crystal & symmetry & method & remark & ΔE$_f$ [eV per atom] \\
\hline
MgCdZn4Te6 & P3m1 & PET-OMat-S+D3(BJ) (machine-learned potential) & - & -0.4 \\
Mg$_2$Zr$_2$CoPdIn$_2$ & P$\bar{4}$m2 & PBEsol & - & -0.3 \\
TiPt3Ag2 & Cmmm & rev-vdW-DF2 & doubtful: it includes the strain energy of another functional's geometry & -0.4 \\
InGa$_6$Sb$_4$As$_3$ & R3m & optB86b-vdW & doubtful: it includes the strain energy of another functional's geometry & -0.1 \\